{"compound": "Y2CuGe4O12", "space_group": "P-1", "method": "Boltzmann equation in r²SCAN", "relative coherence contribution to the lattice thermal conductivity at room temperature (r2SCAN) [%]": 11.17, "mode-averaged phonon linewidth normalized by frequency at room temperature with the r2SCAN meta-GGA [%]": 2.1}